Simulation summary

1. monoclinic yttrium silver sulfide (YAgS2) (C2, monoclinic), in the ScAgS2 lattice: PBE0 computed band-gap energy 2.42 eV
2. cubic cesium rubidium sulfide (CsRbS) (F-43m, cubic): PBEsol wavenumber of the lowest-lying optical phonon at the Brillouin zone centre (negative if imaginary) 71.28 1/cm, orientationally averaged electronic relative permittivity ε_r,∞ 3.456, average lattice thermal conductivity at room temperature 1.343 W/m·K, Tr(κ_L)/3 at room temperature with zero isotopic mass variance 1.345 W/m·K, static refractive index n(0) averaged over directions 1.859, extraordinary minus ordinary refractive index 0.000
3. rhombohedral intermetallic Co2NiCu3Sn6 (R-3, rhombohedral): MACE-MPA-0 (machine-learned potential) transverse elastic wave velocity in the polycrystal 2.099 km s⁻¹, Θ_D (elastic) 266.5 K
4. orthorhombic titanium vanadium silicide (Ti2VSi3) (Amm2, orthorhombic): LDA V/N 13.3 Å³ per atom
5. orthorhombic barium strontium mercury antimonide (BaSrHgSb2) (Cmc2_1, orthorhombic): PET-OMat-S (machine-learned potential) wavenumber of the lowest-lying optical phonon at the Brillouin zone centre (negative if imaginary) 30.98 1/cm
6. rhombohedral intermetallic BaPdZnIn (R3m, rhombohedral): r²SCAN (remark: without LO-TO splitting) ω_max(Γ) 178 1/cm
7. V5Ga (Cmmm): optB86b-vdW (remark: doubtful: it includes the strain energy of another functional's geometry) E_form -0.12 eV atom⁻¹
8. half-Heusler VCoSn (F-43m): LDA V/N 15.2 Å³ per atom